Ta7Ir (#200) | r2SCAN | N_5d(EF) of Ta in states/(eV·Ta atom): 0.84 | N_5d(EF) of Ir in states/(eV·Ir atom): 0.31
Mg6AgIn2 (P-62m) | r2SCAN | N_4d(EF) of Ag in states/(eV·Ag atom): 0.020 | N_5s(EF) of In in states/(eV·In atom): 0.045 | N_5p(EF) of In in states/(eV·In atom): 0.68
Re3Fe2 (P4132) | r2SCAN | N_5d(EF) of Re in states/(eV·Re atom): 0.71 | N_3d(EF) of Fe in states/(eV·Fe atom): 0.80
GaZr2Te4 (#12) | r2SCAN+rVV10 | N_4s(EF) of Ga in states/(eV·Ga atom): 0.046 | N_4p(EF) of Ga in states/(eV·Ga atom): 0.16 | N_4d(EF) of Zr in states/(eV·Zr atom): 0.97 | N_5s(EF) of Te in states/(eV·Te atom): 0.006 | N_5p(EF) of Te in states/(eV·Te atom): 0.11
V2Rh2Au (#127) | r2SCAN | N_3d(EF) of V in states/(eV·V atom): 1.22 | N_4d(EF) of Rh in states/(eV·Rh atom): 0.40 | N_5d(EF) of Au in states/(eV·Au atom): 0.14
Ti5NbIn2 (#139) | r2SCAN | N_3d(EF) of Ti in states/(eV·Ti atom): 0.87 | N_4d(EF) of Nb in states/(eV·Nb atom): 0.52 | N_5s(EF) of In in states/(eV·In atom): 0.013 | N_5p(EF) of In in states/(eV·In atom): 0.26
NiAs-type CoSb (#194) | r2SCAN | N_3d(EF) of Co in states/(eV·Co atom): 0.68 | N_5s(EF) of Sb in states/(eV·Sb atom): 0.022 | N_5p(EF) of Sb in states/(eV·Sb atom): 0.23
Pd3Pt3In2 (#47) | r2SCAN | N_4d(EF) of Pd in states/(eV·Pd atom): 0.86 | N_5d(EF) of Pt in states/(eV·Pt atom): 0.88 | N_5s(EF) of In in states/(eV·In atom): 0.17 | N_5p(EF) of In in states/(eV·In atom): 0.11
ZrNi2 (#63) | r2SCAN | N_4d(EF) of Zr in states/(eV·Zr atom): 0.94 | N_3d(EF) of Ni in states/(eV·Ni atom): 0.51
RbAu5 (#191) | r2SCAN | N_5d(EF) of Au in states/(eV·Au atom): 0.069
BaPtSi2 (#63) | r2SCAN | N_5d(EF) of Ba in states/(eV·Ba atom): 0.53 | N_5d(EF) of Pt in states/(eV·Pt atom): 0.30 | N_3p(EF) of Si in states/(eV·Si atom): 0.46
Fe3Ni12Ge (#123) | r2SCAN | N_3d(EF) of Fe in states/(eV·Fe atom): 0.20 | N_3d(EF) of Ni in states/(eV·Ni atom): 0.63 | N_4s(EF) of Ge in states/(eV·Ge atom): 0.036 | N_4p(EF) of Ge in states/(eV·Ge atom): 0.22
Pd8Sn2Sb (Immm) | r2SCAN | N_4d(EF) of Pd in states/(eV·Pd atom): 0.27 | N_5s(EF) of Sn in states/(eV·Sn atom): 0.066 | N_5p(EF) of Sn in states/(eV·Sn atom): 0.34 | N_5s(EF) of Sb in states/(eV·Sb atom): 0.056 | N_5p(EF) of Sb in states/(eV·Sb atom): 0.69
TiNi4Pt7 (#2) | r2SCAN | N_3d(EF) of Ti in states/(eV·Ti atom): 0.54 | N_3d(EF) of Ni in states/(eV·Ni atom): 1.22 | N_5d(EF) of Pt in states/(eV·Pt atom): 0.58
ScMgAg (#62) | r2SCAN | N_3d(EF) of Sc in states/(eV·Sc atom): 1.44 | N_4d(EF) of Ag in states/(eV·Ag atom): 0.050
Sr2Pd3SnAs4 (#115) | r2SCAN | N_4d(EF) of Sr in states/(eV·Sr atom): 0.17 | N_4d(EF) of Pd in states/(eV·Pd atom): 0.31 | N_5s(EF) of Sn in states/(eV·Sn atom): 0.12 | N_5p(EF) of Sn in states/(eV·Sn atom): 0.14 | N_4s(EF) of As in states/(eV·As atom): 0.041 | N_4p(EF) of As in states/(eV·As atom): 0.42
Mg4Cu2Zn (#166) | r2SCAN | N_3d(EF) of Cu in states/(eV·Cu atom): 0.040 | N_3d(EF) of Zn in states/(eV·Zn atom): 0.005
MnNi2PdN (#123) | r2SCAN | N_3d(EF) of Mn in states/(eV·Mn atom): 0.23 | N_3d(EF) of Ni in states/(eV·Ni atom): 0.85 | N_4d(EF) of Pd in states/(eV·Pd atom): 0.34 | N_2p(EF) of N in states/(eV·N atom): 0.27
InSnSe3 (#2) | r2SCAN+rVV10 | N_5s(EF) of In in states/(eV·In atom): 0.047 | N_5p(EF) of In in states/(eV·In atom): 0.059 | N_5s(EF) of Sn in states/(eV·Sn atom): 0.29 | N_5p(EF) of Sn in states/(eV·Sn atom): 0.095 | N_4p(EF) of Se in states/(eV·Se atom): 0.22
TaFe5Pt6 (#65) | r2SCAN | N_5d(EF) of Ta in states/(eV·Ta atom): 0.58 | N_3d(EF) of Fe in states/(eV·Fe atom): 0.65 | N_5d(EF) of Pt in states/(eV·Pt atom): 0.22
Mg3Hf5 (#25) | r2SCAN | N_5d(EF) of Hf in states/(eV·Hf atom): 0.84
cubic Laves phase LaRu2 | r2SCAN | N_5d(EF) of La in states/(eV·La atom): 0.30 | N_4f(EF) of La in states/(eV·La atom): 0.084 | N_4d(EF) of Ru in states/(eV·Ru atom): 1.33
Sr2Au2BiSb (P-6m2) | r2SCAN+rVV10 | N_4d(EF) of Sr in states/(eV·Sr atom): 0.017 | N_5d(EF) of Au in states/(eV·Au atom): 0.011 | N_6s(EF) of Bi in states/(eV·Bi atom): 0.003 | N_6p(EF) of Bi in states/(eV·Bi atom): 0.056 | N_5s(EF) of Sb in states/(eV·Sb atom): 0.012 | N_5p(EF) of Sb in states/(eV·Sb atom): 0.028
V12CrSn3 (#47) | r2SCAN | N_3d(EF) of V in states/(eV·V atom): 0.96 | N_3d(EF) of Cr in states/(eV·Cr atom): 0.46 | N_5s(EF) of Sn in states/(eV·Sn atom): 0.014 | N_5p(EF) of Sn in states/(eV·Sn atom): 0.12
LiCePu2S4 (#10) | r2SCAN | N_5d(EF) of Ce in states/(eV·Ce atom): 0.25 | N_4f(EF) of Ce in states/(eV·Ce atom): 0.25 | N_6d(EF) of Pu in states/(eV·Pu atom): 0.17 | N_5f(EF) of Pu in states/(eV·Pu atom): 1.34 | N_3p(EF) of S in states/(eV·S atom): 0.044
Ca4Cu5Ge3 (Cm) | r2SCAN | N_3d(EF) of Ca in states/(eV·Ca atom): 0.25 | N_3d(EF) of Cu in states/(eV·Cu atom): 0.053 | N_4s(EF) of Ge in states/(eV·Ge atom): 0.016 | N_4p(EF) of Ge in states/(eV·Ge atom): 0.25
Zr2Co2Si (Cmmm) | r2SCAN | N_4d(EF) of Zr in states/(eV·Zr atom): 0.85 | N_3d(EF) of Co in states/(eV·Co atom): 0.60 | N_3p(EF) of Si in states/(eV·Si atom): 0.36
Ta2CAs (P63/mmc) | r2SCAN | N_5d(EF) of Ta in states/(eV·Ta atom): 0.44 | N_2p(EF) of C in states/(eV·C atom): 0.071 | N_4s(EF) of As in states/(eV·As atom): 0.013 | N_4p(EF) of As in states/(eV·As atom): 0.14
ZrCo2GaAl4 (#139) | r2SCAN | N_4d(EF) of Zr in states/(eV·Zr atom): 0.76 | N_3d(EF) of Co in states/(eV·Co atom): 0.60 | N_4s(EF) of Ga in states/(eV·Ga atom): 0.011 | N_4p(EF) of Ga in states/(eV·Ga atom): 0.13 | N_3p(EF) of Al in states/(eV·Al atom): 0.14
Tl2FeF6 (#2) | r2SCAN+U | N_6s(EF) of Tl in states/(eV·Tl atom): 0.46 | N_6p(EF) of Tl in states/(eV·Tl atom): 0.026 | N_3d(EF) of Fe in states/(eV·Fe atom): 0.029 | N_2p(EF) of F in states/(eV·F atom): 0.072
AgGeIrO6 (#15) | r2SCAN | N_4d(EF) of Ag in states/(eV·Ag atom): 0.22 | N_4s(EF) of Ge in states/(eV·Ge atom): 0.008 | N_4p(EF) of Ge in states/(eV·Ge atom): 0.006 | N_5d(EF) of Ir in states/(eV·Ir atom): 0.19 | N_2p(EF) of O in states/(eV·O atom): 0.081
Ca2Pd5Sn3 (#36) | r2SCAN | N_3d(EF) of Ca in states/(eV·Ca atom): 0.25 | N_4d(EF) of Pd in states/(eV·Pd atom): 0.21 | N_5s(EF) of Sn in states/(eV·Sn atom): 0.055 | N_5p(EF) of Sn in states/(eV·Sn atom): 0.51